Calculated properties

| compound | symmetry | method | calculated band gap Eg [eV] |
|---|---|---|---|
| ZrSr₂O₄ | #138 | HSE06 | 4.9 |